Calculated properties

Crystal	Space group	System	Functional	Remark	Result
hexagonal Al3NP2	P63mc	neutral aluminum-on-phosphorus antisite defect (Al(P)) (site 1 of 2), relative to the pure elements, supercell of 48 atoms	AM05	doubtful: it includes the strain energy of another functional's geometry	formation energy E_f 3.69 eV
monoclinic ordered Sb2SSe0.5Te1.5	Cm	isolated sheet, 1L	vdW-DF-C09	doubtful	electron affinity 5.12 eV